Cu interstitial near the amorphous Al$_2$O$_3$/amorphous InGa$_3$Zn$_2$O$_8$ interface, 1.0 Å into the amorphous InGa3Zn2O8 from interface 2, bonded to 4 O at charge +3, bonded to 2 O at charge +1
functional: DFT-HSE06
remark: one site in one model; the glass itself may hold the carrier; includes a wider rearrangement of the stack; the defect moves or rebonds away from this site; not converged with the cell's size; includes rebonding
vertical charge transition level above the VBM of amorphous InGa$_3$Zn$_2$O$_8$ (charge +1 → +2): 0.16 eV
relaxation energy after the vertical transition from charge +1 to +2: 2.46 eV
1D configuration coordinate offset ΔQ, charge states +2/+1: 12.7 amu^½ Å